DFT results

Within HSE06, Bi₂PtRbCs (space group Cmcm, orthorhombic) is found to have an average bond length from Rb to its 2 closest atoms of 3.330 Å.
Cd₄RbCs₃O₂Se₄ (space group P1, triclinic) was studied in HSE06, where its average bond length from Rb to its 2 closest atoms equals 2.951 Å.